Computed values

trigonal HfTa₂C₃ (P-3m1, #164), (10-10) face, 11.0 Å thick film
functional: PBEsol
workfunction: 4.49 eV

orthorhombic ordered Ta₀.₅Nb₀.₅N (Amm2, #38)
functional: PET-OMat-S (machine-learned potential)
modulus of rigidity (Hill average): 218.5 GPa
E_VRH: 537.5 GPa
Poisson's ratio (Hill): 0.230
longitudinal wave speed cL in a polycrystal: 7.405 km s⁻¹
shear sound speed (polycrystalline): 4.386 km s⁻¹
Debye characteristic temperature from elastic data: 649.8 K